Crystal  Symmetry  Theory  Extinction ratio of the wire grid at 365 nm [dB]  Wire-grid polarizer transmittance at 365 nm [%]
hcp Dy  P6₃/mmc, No. 194  Meep, on r2SCAN  24.0  68